## rutile TiO₂/ZrO₂ (001) superlattice, 3 and 3 cation planes in turn, stress-free, space group Amm2
r2SCAN+rVV10 results
remark: not checked against measurements
average Ti bond length: 1.962 Å
shortest nearest-neighbour bond length at Ti sites: 1.883 Å
effective coordination number of Ti: 5.7
maximum Ti displacement from the ideal position: 0.17 Å
average Zr bond length: 2.086 Å
shortest nearest-neighbour bond length at Zr sites: 2.043 Å

## α-PbO₂-like TiO₂ with 2 Ti → Ga and 1 O vacancy per 8-formula-unit cell, energetically preferred among sampled configurations, mechanically free, P1 structure
r2SCAN+rVV10 results
remark: not checked against measurements; the α-PbO2-type cell's phonons weren't tested
average Ti bond length: 1.932 Å
effective coordination number of Ti: 5.4
average Ga bond length: 1.921 Å
effective coordination number of Ga: 4.9